* manganese thorium selenide MnThSe3 [Cmcm]: r2SCAN+SOC orbital moments (spins along [0.92 1 0], Mn) 0.012 μB, orbital moments (spins along [1 −0.09 0], Mn) 0.012 μB
* strontium iron germanide SrFeGe [P4/nmm]: r2SCAN+SOC orbital moments (spins along [1 −1 0], Fe) 0.065 μB, orbital moments (spins along c, Fe) 0.067 μB
* intermetallic NiRhCu [P2_1/m]: r2SCAN+SOC orbital moments (spins along b, Rh) 0.040 μB, orbital moments (spins along b, Cu) 0.002 μB, orbital moments (spins along [1 0 −0.20], Ni) 0.069 μB, orbital moments (spins along [1 0 −0.20], Rh) 0.031 μB, orbital moments (spins along [1 0 −0.20], Cu) 0.002 μB
* intermetallic NbFeRhPt [Pmmm]: r2SCAN+SOC orbital moments (spins along b, Pt) 0.017 μB, orbital moments (spins along a, Nb) -0.026 μB, orbital moments (spins along a, Fe) 0.053 μB
* VRh2Pt6 [C2/m]: r2SCAN+SOC orbital moments (spins along b, Rh) 0.022 μB, orbital moments (spins along [1 0 0.84], V) 0.035 μB, orbital moments (spins along [1 0 0.84], Rh) 0.013 μB
* MnPdAu2 [I-4m2]: r2SCAN+SOC orbital moments (spins along c, Mn) 0.009 μB, orbital moments (spins along c, Pd) 0.008 μB, orbital moments (spins along a, Mn) 0.007 μB, orbital moments (spins along a, Pd) 0.008 μB
* MnCaTeO6 [P-31c]: r2SCAN+SOC orbital moments (spins along [−0.04 0 1], Mn) -0.014 μB, orbital moments (spins along [1 0 0.01], Mn) -0.014 μB
* AgNiSe2 [R-3m]: r2SCAN+SOC orbital moments (spins along c, Se) 0.007 μB, orbital moments (spins along a, Se) 0.008 μB
* Ni4PdPt [C2/m]: r2SCAN+SOC orbital moments (spins along b, Pd) 0.013 μB, orbital moments (spins along [0.52 0 1], Pd) 0.031 μB, orbital moments (spins along [0.52 0 1], Pt) 0.134 μB
* MoPd5Au2 [I4/mmm]: r2SCAN+SOC orbital moments (spins along [110], Mo) -0.001 μB, orbital moments (spins along c, Mo) -0.019 μB
* intermetallic Fe6RhIr [P4/mmm]: r2SCAN+SOC orbital moments (spins along c, Rh) 0.062 μB, orbital moments (spins along c, Ir) 0.107 μB, orbital moments (spins along a, Rh) 0.065 μB, orbital moments (spins along a, Ir) 0.094 μB
* VCoRuRh [Pmmm]: r2SCAN+SOC orbital moments (spins along b, Ru) 0.007 μB, orbital moments (spins along a, Ru) 0.014 μB
* intermetallic FePd2Pt3 [Cmmm]: r2SCAN+SOC orbital moments (spins along c, Fe) 0.084 μB, orbital moments (spins along a, Fe) 0.073 μB
* titanium vanadium sulfide TiV2S6 [C2/m]: r2SCAN+SOC orbital moments (spins along [0.41 0 1], V) -0.017 μB
* yttrium manganese nickel silicide YMnNiSi2 [I-4m2]: r2SCAN+SOC orbital moments (spins along c, Mn) 0.014 μB, orbital moments (spins along a, Mn) 0.017 μB
* intermetallic FeCuAl2 [P4/mmm]: r2SCAN+SOC orbital moments (spins along c, Fe) 0.041 μB, orbital moments (spins along a, Fe) 0.044 μB